Computed values

compound, symmetry, system, method, remark, result
tetragonal ZrAl3 (zirconium trialuminide), I4/mmm, "(112) surface plane, outer planes as cut: AlZr/Al2/AlZr/Al2 at depths of 0.0/0.7/1.3/2.0 Å, axes: 4.0 × 4.0 × 17.3 Å", r2SCAN+rVV10//rev-vdW-DF2, not checked against measurements, surface energy σ (at mid-range chemical potentials) 2.00 J m⁻²
dissociative electron capture by gaseous CoOBr to give CoO⁻ and atomic bromine, -, -, ωB97M-V//ωB97X-D3(BJ), not checked against measurements; a ground state's spin is unsure, "Eth (thermochemical, 0 K) 1.79 eV"